Calculated properties

amorphous InGaZnO4, Zn atom (bonded to 5 O; 2.56 Å from the defect) at interstitial H (charge +1; as a hydroxyl; nearest metals Zn at 2.3 Å, In at 2.5 Å, Zn at 2.6 Å, Ga at 2.6 Å and Zn at 2.8 Å)
functional: LAK on r2SCAN geometries
remark: such values missed their lab check; a learned potential made the glass
quadrupole coupling C_Q of ⁶⁷Zn: -13.1 MHz